[PBE0] NiAs-type magnesium selenide: theoretical bandgap energy = 4.08 eV [measured: MgSe (zinc blende, F-43m): band gap 4.05 eV (300 K)]
[MS0] orthorhombic BaAl2S4 (barium thioaluminate) in Cccm: theoretical minimum direct band gap = 4.400 eV [measured: BaAl2S4 (cubic, Pa-3): band gap 4.1 eV]
[optB86b-vdW] InAl2GaP2Bi2 in Amm2 (remark: doubtful: it includes the strain energy of another functional's geometry): heat of formation = -0.09 eV/atom
[rVV10] orthorhombic SOF2 (thionyl fluoride) in Pca21 (remark: without LO-TO splitting): highest-frequency Γ mode without LO–TO splitting = 1206 cm-1
[MACE-MPA-0 (machine-learned potential)] rhombohedral TlNO3 (thallium(I) nitrate) in R3m (remark: doubtful: it relaxed to a cell whose proportions differ from the given one's by over 8%): B0 = 20 GPa [measured: TlNO3 (Pnma): bulk modulus 23.5 GPa]
[r2SCAN+rVV10] monoclinic Ca2 O6 Pt1 Sn1 in C2/m (remark: doubtful: it includes the strain energy of another functional's geometry): E_mix (ref. CaPtO3 and CaSnO3, both Cmcm) = 10.61 meV atom⁻¹
[HSE06 hybrid DFT] orthorhombic Pd2 Ta1 in Immm, -2.25% [001] uniaxial strain: theoretical bandgap energy = 0.00 eV
[HSE06 hybrid DFT] orthorhombic C1 Ge3 Si2 in Imm2, at 20 gigapascals (remark: without LO-TO splitting): highest-frequency Γ mode without LO–TO splitting = 776 cm-1
[r2SCAN meta-GGA] cadmium silicon phosphide chalcopyrite, +0.5% [100] uniaxial strain: mean atomic volume = 21.3 A^3/atom
[SevenNet-0 (machine-learned potential)] monoclinic Pb2Sb2O7 (lead antimonate) in C2/m: Hill-averaged shear modulus GH = 9.87 GPa, modulus of elasticity (Hill average) = 28.27 GPa, polycrystalline Poisson's ratio ν (Hill average) = 0.432, longitudinal wave velocity of the polycrystalline aggregate = 3.669 km s⁻¹, polycrystalline transverse sound velocity = 1.273 km s⁻¹, Debye temperature derived from elastic moduli = 161.3 K
[r2SCAN meta-GGA] monoclinic Cs2 F6 Li1 Rb3 in C2: frequency of the lowest Γ-point optical mode (negative values denote imaginary frequencies) = -124.6 cm-1, average ε∞ = 2.105, n∞ (orientational average) = 1.451
[r2SCAN meta-GGA] rhombohedral La2 O6 Sr1 Ti1 in R-3 (remark: without LO-TO splitting): highest-frequency Γ mode without LO–TO splitting = 667 cm-1
[HSE06 hybrid DFT] trigonal Mg3 S1 Te2 in P-3m1: mean atomic volume = 23.1 A^3/atom
[DFT-LDA] cubic cadmium telluride, +1% biaxial strain parallel to (110): theoretical minimum direct band gap = 0.577 eV [measured: unstrained CdTe (zinc blende, F-43m): band gap 1.5 eV]
[r2SCAN+rVV10] orthorhombic Cl1 I1 Sr1 in Pnma: frequency of the lowest Γ-point optical mode (negative values denote imaginary frequencies) = 63.27 cm-1
[revTPSS] tetragonal Ru1 Si1 Y1 in P4/nmm (remark: doubtful: it includes the strain energy of another functional's geometry): heat of formation = -0.88 eV/atom
[PET-OMat-S (machine-learned potential)] MnZn4 in Im-3m (remark: not the ground state): heat of formation = 0.27 eV/atom
[r2SCAN meta-GGA] monoclinic Ag1 Br5 Pb2 in C2/c, at 0.5 gigapascals (remark: without LO-TO splitting): highest-frequency Γ mode without LO–TO splitting = 137 cm-1
[r2SCAN+SOC] tetragonal Si1 Ti3 Zn2 in P4/mmm: heat of formation = -0.34 eV/atom
[r2SCAN meta-GGA] rhombohedral Ga1 La1 N5 Sc3 in R3m: frequency of the lowest Γ-point optical mode (negative values denote imaginary frequencies) = 41.88 cm-1, in-plane (⊥ c) lattice thermal conductivity at 300 K = 2.333 W m-1 K-1
[DFT (PBEsol)] monoclinic As1 Ga1 In5 P1 Sb4 in Cm, -0.5% [100] uniaxial strain: mean atomic volume = 30.8 A^3/atom
[DD-RSH-CAM] tetragonal Hg1 Se4 Si1 Tl2 in I-42m, strained +2.4% in shear between [110] and [001]: theoretical bandgap energy = 1.61 eV
[DFT (PBEsol)] RhPtNiAl3 in P3m1, -1.5% biaxial strain in the (0001) plane: electronic density of states near the Fermi level (within about 0.2 eV) = 0.510 states/eV per atom, unscreened plasma energy averaged over polarisation directions = 6.208 eV, intraband plasma energy for polarisation parallel to the basal plane = 6.163 eV, bare c-axis plasma frequency ωp,c = 6.296 eV, product of resistivity and electron mean free path, averaged over directions = 8.762 10⁻¹⁶ Ω m², resistivity–mean free path product in the basal plane = 8.962 10⁻¹⁶ Ω m²
[DFT (PBEsol)] rhombohedral Al4 As3 Ga1 N2 in R3m, -0.75% biaxial strain parallel to (0001): mean atomic volume = 17.2 A^3/atom